Calculated properties

methylated a-SiO₂ representing SiOCH, with surface densities of 2.8 nm⁻² for Si-CH₃ and 1.4 nm⁻² for OH, reaction O-H* + Si(OH)(OtBu)3 → O-Si(OtBu)3* + H2O (Si(OH)(OtBu)3 = tris(tert-butoxy)(hydroxy)silane), 1.45 nm² periodic slab model / optB88-vdW//r2SCAN+rVV10 (remark: r2SCAN+rVV10 missed its lab check on barriers; one patch of a glass that a learned potential made; the slab may have a lower form) / transition-state energy relative to the adsorbed state 1.60 eV / TS energy relative to separated reactants 0.23 eV
Cu (#225), Ta_Cu-H_i pair, separated by 4.05 Å, 1 host atom adjacent to both, 6 Cu around H, 108-site supercell / PBEsol on rescaled r2SCAN geometries (remark: not checked against measurements) / binding energy of the complex (positive if association is favoured) 0.026 eV
I_S in free-standing monolayer 2H-MoS₂ / r2SCAN+rVV10 (remark: such values missed their lab check) / (+1/0) donor level above the valence band 1.07 eV / (+1/0) donor level below the conduction band 0.69 eV / (+1/0) charge transition level relative to the vacuum level -5.09 eV / (0/-1) acceptor level above the valence band 1.93 eV / (0/-1) acceptor level below the conduction band -0.16 eV / (0/-1) charge transition level relative to the vacuum level -4.23 eV
CpH adsorbed on bare CoSi2(111), ending in a Si-Co-Si trilayer, molecular adsorbate, areal density 0.91 nm⁻² / rev-vdW-DF2 / min. d(C–Si), adsorbate C to surface Si 1.95 Å
diamond cubic Si (#227), substitutional platinum impurity, charge +1, spin 1/2, about C3v symmetry, nucleus: Si with 4 Si at 2.35 to 2.37 Å, 6.04 Å from the atom with the most spin, mean of 3 alike / DFT-HSE06 / integrated spin magnetization in the atom's Voronoi volume 0.038 electrons / site-projected net spin of s character (PAW sphere) 0.003 electrons / site-projected net spin of p character (PAW sphere) 0.015 electrons / d contribution to the site's PAW-sphere spin magnetisation 0.001 electrons
aqueous-phase oxidation of Ge(GeH₃)(SiH₃)(OH)-SiH₃ (a cluster representing SiGe) at the Ge-Si bond by the HO₂⁻ ion, stepwise oxidation mechanism, 3 additional explicit waters, etchant concentration 1 mol/L / PBE0-D3(BJ)/SMD//B3LYP-D4 (remark: this method missed its lab check) / Gibbs free energy change from the separated reactants to the product complex at 25 °C -427.3 kJ mol⁻¹
dissociative (e,2e) reaction of gas-phase PdO yielding Pd⁺ and atomic O / r2SCAN-D4//ωB97X-D3(BJ) (remark: not checked against measurements; includes a large, rough spin-orbit shift) / thermochemical threshold at 0 K 11.29 eV
an O vacancy in amorphous Ga-Zn oxide (Ga:Zn = 1:2), 156-atom sample no. 3 / HSE06 + transition-state theory with r2SCAN prefactors (remark: a learned potential made the glass; not checked against measurements; corrected for the glass's own relaxation) / log₁₀(D / cm² s⁻¹) in charge state +2 at 100 °C -18.3 / log₁₀(D / cm² s⁻¹) in charge state +2 at 200 °C -14.6 / log₁₀(D / cm² s⁻¹) in charge state +2 at 300 °C -12.3 / log₁₀(D / cm² s⁻¹) in charge state +2 at 400 °C -10.7
hydroxylated monoclinic ZrO₂(-111) with 4.5 bridging OH/nm², reaction O-Zr(NMe2)3* + O3 → O-Zr(NMe2)2(NMeCH2-OOOH)* (oxidant's insertion; following O-H* + Zr(NMe2)4 → O-Zr(NMe2)3* + HNMe2; the grafted Zr is bonded to two O of the surface), 1.33 nm² simulation cell / r2SCAN+rVV10 (remark: not checked against measurements; a higher saddle may lie on the way; a lower path may exist; an electron probably moves on adsorption; one determinant describes ozone poorly; the surface has already gained unpaired spins) / forward reaction barrier from the adsorbed state 1.36 eV
aqueous conversion of [WO2(HPO4)(OH)2(H2O)]²⁻ (octahedral, singlet, ligand bound by 1 phosphoryl O, protonated at phosphoryl O) to [WO2(PO4)(OH)(H2O)]²⁻ (octahedral, singlet, ligand bound by 2 phosphoryl O), balanced by liquid water; ligand, in any protonation state: phosphate / ωB97M-V/SMD//B3LYP-D4 with 12 explicit outer waters and a learned potential's vibrations (remark: not checked against measurements; unsure by about 10 kJ/mol) / standard Gibbs energy change at 25 °C 8.0 kJ mol⁻¹
the gas-phase dissociation HOCO → CO + OH, parent molecule: hydroxyformyl radical / PBE0-D3(BJ)//ωB97X-D3(BJ) (remark: not checked against measurements) / bond dissociation energy at 0 K 1.39 eV
amorphous 1:1:2 indium-gallium-zinc oxide, Zn atom (bonded to 4 O; 3.16 Å from the defect) at an O vacancy (charge +2; the missing O was bonded to 2 In and 2 Zn; nearest metals Zn at 1.7 Å, In at 2.6 Å, Ga at 3.0 Å, Zn at 3.1 Å and Zn at 3.2 Å) / HSE06 on r2SCAN geometries (remark: such values missed their lab check; a learned potential made the glass; includes a lasting rearrangement of the glass) / ⁶⁷Zn quadrupolar coupling constant C_Q -15.7 MHz